Simulation summary

HfTiNb2C4 (space group P2/m) was studied in DFT-r2SCAN, where its reflectivity for light of wavelength 450 nm equals 42 %, its reflectivity for light of wavelength 550 nm equals 33 %, its reflectivity for light of wavelength 633 nm equals 31 % and its reflectivity for light of wavelength 650 nm equals 31 %.
Ca₂InNi₂ (space group #65) was studied in DFT-r2SCAN, where its reflectivity for light of wavelength 450 nm equals 56 %, its reflectivity for light of wavelength 550 nm equals 56 %, its reflectivity for light of wavelength 633 nm equals 59 % and its reflectivity for light of wavelength 650 nm equals 59 %.
PdTeSe2 (space group P2/c) was studied in DFT-r2SCAN, where its reflectivity for light of wavelength 450 nm equals 60 %, its reflectivity for light of wavelength 550 nm equals 65 %, its reflectivity for light of wavelength 633 nm equals 64 % and its reflectivity for light of wavelength 650 nm equals 64 %.
NbFe4Sn (space group F-43m) was studied in DFT-r2SCAN, where its reflectivity for light of wavelength 450 nm equals 53 %, its reflectivity for light of wavelength 550 nm equals 57 %, its reflectivity for light of wavelength 633 nm equals 58 % and its reflectivity for light of wavelength 650 nm equals 57 %.
Within r2SCAN+rVV10, BiGaSe (space group #156) is found to have a reflectivity for light of wavelength 450 nm of 38 %, a reflectivity for light of wavelength 550 nm of 37 %, a reflectivity for light of wavelength 633 nm of 21 % and a reflectivity for light of wavelength 650 nm of 20 %.
Within DFT-r2SCAN, Al₆Cu₆La (space group #71) is found to have a reflectivity for light of wavelength 450 nm of 61 %, a reflectivity for light of wavelength 550 nm of 58 %, a reflectivity for light of wavelength 633 nm of 58 % and a reflectivity for light of wavelength 650 nm of 58 %.
Within DFT-r2SCAN, Cr₂Si₂Yb (space group #139) is found to have a reflectivity for light of wavelength 450 nm of 42 %, a reflectivity for light of wavelength 550 nm of 49 %, a reflectivity for light of wavelength 633 nm of 49 % and a reflectivity for light of wavelength 650 nm of 49 %.
AgIr₃Sc₄ (space group #166) was studied in DFT-r2SCAN, where its reflectivity for light of wavelength 450 nm equals 31 %, its reflectivity for light of wavelength 550 nm equals 52 %, its reflectivity for light of wavelength 633 nm equals 60 % and its reflectivity for light of wavelength 650 nm equals 60 %.
Within DFT-r2SCAN, InLa₂Pd₃Si₄ (space group #115) is found to have a reflectivity for light of wavelength 450 nm of 48 %, a reflectivity for light of wavelength 550 nm of 49 %, a reflectivity for light of wavelength 633 nm of 46 % and a reflectivity for light of wavelength 650 nm of 46 %.
Ba2Rh2Cu (space group Immm) was studied in DFT-r2SCAN, where its reflectivity for light of wavelength 450 nm equals 46 %, its reflectivity for light of wavelength 550 nm equals 48 %, its reflectivity for light of wavelength 633 nm equals 50 % and its reflectivity for light of wavelength 650 nm equals 50 %.
Within DFT-r2SCAN, BaGaInPd (space group #160) is found to have a reflectivity for light of wavelength 450 nm of 28 %, a reflectivity for light of wavelength 550 nm of 55 %, a reflectivity for light of wavelength 633 nm of 62 % and a reflectivity for light of wavelength 650 nm of 61 %.
Within DFT-r2SCAN, TaZnZr₂ (space group #123) is found to have a reflectivity for light of wavelength 450 nm of 53 %, a reflectivity for light of wavelength 550 nm of 49 %, a reflectivity for light of wavelength 633 nm of 47 % and a reflectivity for light of wavelength 650 nm of 48 %.
Within DFT-r2SCAN, CuPdSn₂Sr (space group #119) is found to have a reflectivity for light of wavelength 450 nm of 48 %, a reflectivity for light of wavelength 550 nm of 40 %, a reflectivity for light of wavelength 633 nm of 46 % and a reflectivity for light of wavelength 650 nm of 50 %.
Within DFT-r2SCAN, GePdSn (space group #216) is found to have a reflectivity for light of wavelength 450 nm of 60 %, a reflectivity for light of wavelength 550 nm of 63 %, a reflectivity for light of wavelength 633 nm of 61 % and a reflectivity for light of wavelength 650 nm of 61 %.
AlGa₂SrZn (space group #119) was studied in DFT-r2SCAN, where its reflectivity for light of wavelength 450 nm equals 54 %, its reflectivity for light of wavelength 550 nm equals 58 %, its reflectivity for light of wavelength 633 nm equals 51 % and its reflectivity for light of wavelength 650 nm equals 50 %.
AuGe₂LaPd (space group #129) was studied in DFT-r2SCAN, where its reflectivity for light of wavelength 450 nm equals 46 %, its reflectivity for light of wavelength 550 nm equals 51 %, its reflectivity for light of wavelength 633 nm equals 48 % and its reflectivity for light of wavelength 650 nm equals 49 %.
Within DFT-r2SCAN, CoZn₄Zr₅ (space group #123) is found to have a reflectivity for light of wavelength 450 nm of 50 %, a reflectivity for light of wavelength 550 nm of 53 %, a reflectivity for light of wavelength 633 nm of 54 % and a reflectivity for light of wavelength 650 nm of 54 %.
Within DFT-r2SCAN, Sr2Mg15Zn2 (space group R-3m) is found to have a reflectivity for light of wavelength 450 nm of 81 %, a reflectivity for light of wavelength 550 nm of 81 %, a reflectivity for light of wavelength 633 nm of 81 % and a reflectivity for light of wavelength 650 nm of 80 %.
Within DFT-r2SCAN, NpP₃Zn₃ (space group #194) is found to have a reflectivity for light of wavelength 450 nm of 40 %, a reflectivity for light of wavelength 550 nm of 36 %, a reflectivity for light of wavelength 633 nm of 32 % and a reflectivity for light of wavelength 650 nm of 32 %.
Within DFT-r2SCAN, Al₄Ni₅Zr (space group #123) is found to have a reflectivity for light of wavelength 450 nm of 44 %, a reflectivity for light of wavelength 550 nm of 40 %, a reflectivity for light of wavelength 633 nm of 45 % and a reflectivity for light of wavelength 650 nm of 46 %.
Within r2SCAN+rVV10, GaN₃Ra₃ (space group #176) is found to have a reflectivity for light of wavelength 450 nm of 27 %, a reflectivity for light of wavelength 550 nm of 25 %, a reflectivity for light of wavelength 633 nm of 24 % and a reflectivity for light of wavelength 650 nm of 24 %.
Within DFT-r2SCAN, AsPdRh (space group #216) is found to have a reflectivity for light of wavelength 450 nm of 37 %, a reflectivity for light of wavelength 550 nm of 42 %, a reflectivity for light of wavelength 633 nm of 57 % and a reflectivity for light of wavelength 650 nm of 59 %.
Ca2Pd3P3 (space group Immm) was studied in DFT-r2SCAN, where its reflectivity for light of wavelength 450 nm equals 39 %, its reflectivity for light of wavelength 550 nm equals 37 %, its reflectivity for light of wavelength 633 nm equals 43 % and its reflectivity for light of wavelength 650 nm equals 43 %.
Within DFT-r2SCAN, CoInMg (space group #47) is found to have a reflectivity for light of wavelength 450 nm of 52 %, a reflectivity for light of wavelength 550 nm of 56 %, a reflectivity for light of wavelength 633 nm of 57 % and a reflectivity for light of wavelength 650 nm of 59 %.
Within DFT-r2SCAN, GaLaMg₂N (space group #63) is found to have a reflectivity for light of wavelength 450 nm of 46 %, a reflectivity for light of wavelength 550 nm of 46 %, a reflectivity for light of wavelength 633 nm of 50 % and a reflectivity for light of wavelength 650 nm of 51 %.
BaSrRhAs (space group Amm2) was studied in r2SCAN+rVV10, where its reflectivity for light of wavelength 450 nm equals 41 %, its reflectivity for light of wavelength 550 nm equals 50 %, its reflectivity for light of wavelength 633 nm equals 52 % and its reflectivity for light of wavelength 650 nm equals 50 %.
Within DFT-r2SCAN, Fe₄Ga₃Ti (space group #47) is found to have a reflectivity for light of wavelength 450 nm of 49 %, a reflectivity for light of wavelength 550 nm of 54 %, a reflectivity for light of wavelength 633 nm of 58 % and a reflectivity for light of wavelength 650 nm of 59 %.
Within DFT-r2SCAN, LaNi₂SbSn (space group #129) is found to have a reflectivity for light of wavelength 450 nm of 38 %, a reflectivity for light of wavelength 550 nm of 47 %, a reflectivity for light of wavelength 633 nm of 50 % and a reflectivity for light of wavelength 650 nm of 50 %.
Within DFT-r2SCAN, BiMg₃Pd₄ (space group #166) is found to have a reflectivity for light of wavelength 450 nm of 47 %, a reflectivity for light of wavelength 550 nm of 52 %, a reflectivity for light of wavelength 633 nm of 63 % and a reflectivity for light of wavelength 650 nm of 65 %.
Within r2SCAN+rVV10, Ba2SbTe5 (space group I4mm) is found to have a reflectivity for light of wavelength 450 nm of 29 %, a reflectivity for light of wavelength 550 nm of 35 %, a reflectivity for light of wavelength 633 nm of 41 % and a reflectivity for light of wavelength 650 nm of 43 %.
Fe₄Hf₃V (space group #123) was studied in DFT-r2SCAN, where its reflectivity for light of wavelength 450 nm equals 48 %, its reflectivity for light of wavelength 550 nm equals 51 %, its reflectivity for light of wavelength 633 nm equals 52 % and its reflectivity for light of wavelength 650 nm equals 53 %.
AlTaTi₂ (space group #63) was studied in DFT-r2SCAN, where its reflectivity for light of wavelength 450 nm equals 51 %, its reflectivity for light of wavelength 550 nm equals 53 %, its reflectivity for light of wavelength 633 nm equals 54 % and its reflectivity for light of wavelength 650 nm equals 54 %.